Computed values

## HgBe₃S₄ (P-43m, no. 215)
PBEsol results
birefringence (extraordinary less ordinary index): 0.000

## lithium iodide (Fm-3m, no. 225)
LDA results
birefringence (extraordinary less ordinary index): 0.000

## otavite (cadmium carbonate) (R-3c, no. 167)
PBEsol results
birefringence (extraordinary less ordinary index): -0.256